Computed values

CdHgAsI (R3m, #160) (+1.5% biaxial strain in the (11-20) plane) was studied in DFT (PBE), where its cell length a equals 4.630 Å, its lattice constant c equals 23.59 Å, its crystallographic density Dx equals 5.939 g/cc, its mean nearest-neighbour distance equals 2.713 Å, its min. I–1NN distance equals 3.077 Å and its distance from I to its farthest first-shell neighbor equals 3.355 Å. Fe2Co2Pd3Ni (P2/m, #10) was studied in DFT (PBE), where its cell length a equals 4.587 Å, its cell parameter along the b axis equals 2.644 Å, its lattice constant c equals 8.715 Å, its crystallographic density Dx equals 9.687 g/cc, its mean nearest-neighbour distance equals 2.577 Å and its conventional unit cell angle β equals 99.84 degrees. Within DFT (PBE), ordered Cd0.375Zn0.625S0.625Se0.375 (Cm, #8) is found to have a cell length a of 27.47 Å, a cell parameter along the b axis of 4.022 Å, a lattice constant c of 7.042 Å, a crystallographic density Dx of 4.678 g/cc, a mean nearest-neighbour distance of 2.428 Å and a conventional unit cell angle β of 104.4 degrees. Eu2STe (P4/mmm) (-2% uniaxial strain along [001]) was studied in DFT (PBE), where its cell length a equals 4.403 Å, its lattice constant c equals 6.107 Å, its crystallographic density Dx equals 6.502 g/cc, its mean nearest-neighbour distance equals 3.053 Å, its min. Te–1NN distance equals 3.053 Å and its distance from Te to its farthest first-shell neighbor equals 3.113 Å. Within DFT (PBE), GaInPSb (Pmm2) (-2% biaxial strain in the (001) plane) is found to have a cell length a of 4.168 Å, a cell parameter along the b axis of 4.230 Å, a lattice constant c of 6.235 Å, a crystallographic density Dx of 5.094 g/cc, a mean nearest-neighbour distance of 2.537 Å and a min. Ga–1NN distance of 2.459 Å. ordered Tl3Si0.5Ge0.5F7 (Cmmm, #65) (at 1.5 GPa) was studied in r2SCAN meta-GGA, where its cell length a equals 10.98 Å, its cell parameter along the b axis equals 11.01 Å, its lattice constant c equals 5.869 Å, its crystallographic density Dx equals 7.454 g/cc, its mean nearest-neighbour distance equals 2.128 Å and its min. Si–1NN distance equals 1.697 Å. Within PBE+U, Na6Ti2MnF18 (P-3m1) is found to have a cell length a of 9.644 Å and a lattice constant c of 4.715 Å. ordered Co2Ge0.5Si0.5 (P-6m2, #187) (at 6 GPa) was studied in DFT (PBEsol), where its cell length a equals 3.871 Å, its lattice constant c equals 4.837 Å, its crystallographic density Dx equals 8.902 g/cc, its mean nearest-neighbour distance equals 2.282 Å and its average distance from the Co site to its first coordination shell equals 2.485 Å. Er3Cr7BC (P63/mmc) was studied in DFT (PBE), where its cell length a equals 5.178 Å and its lattice constant c equals 14.51 Å. Ta2TiCo9 (P-3m1, #164) was studied in DFT (PBE), where its cell length a equals 5.112 Å, its lattice constant c equals 6.257 Å, its crystallographic density Dx equals 11.03 g/cc, its mean nearest-neighbour distance equals 2.540 Å, its min. Ti–1NN distance equals 2.534 Å and its distance from Ti to its farthest first-shell neighbor equals 2.556 Å. Experiment gives unstrained LiGaS2 (Pna21) a density of 2.94 g/cm³ (calculated X-ray density). Within DFT (PBEsol), LiGaS2 (P21, #4) (+3.6% uniaxial strain along [100]) is found to have a cell length a of 6.777 Å, a cell parameter along the b axis of 6.159 Å, a lattice constant c of 7.883 Å, a crystallographic density Dx of 2.842 g/cc, a mean nearest-neighbour distance of 2.288 Å and a min. Ga–1NN distance of 2.205 Å. GaPt7 (Fm-3m) was studied in DFT (PBEsol), where its cell length a equals 7.810 Å, its crystallographic density Dx equals 20.01 g/cc and its mean nearest-neighbour distance equals 2.761 Å.